Computed values

Within r2SCAN+SOC, monoclinic CsAlS₂ [C2/c] is found to have a volume per atom of 31.3 A^3/atom.
Within rSCAN, tetragonal CsRbCaI₄ [I4mm] is found to have a volume per atom of 50.8 A^3/atom.
Within r2SCAN-L, tetragonal Pd₂AgGa [I4/mmm] is found to have a volume per atom of 15.5 A^3/atom.
Within HSE03+SOC, tetragonal TaGa₂Al [I4̄m2] is found to have a volume per atom of 15.7 A^3/atom.
Within PBEsol, spinel ZnGa₂O₄ (-1% strain applied along the [111] axis) is found to have a volume per atom of 10.3 A^3/atom.
PbSi4C5 [I-4] was studied in PBEsol, where its volume per atom equals 11.5 A^3/atom.
In3SnGe2Sb3 [R3] was studied in PBEsol+D3(BJ), where its volume per atom equals 24.7 A^3/atom.
Re3S5Te [Cm] was studied in HSE06+D3(BJ), where its volume per atom equals 17.4 A^3/atom.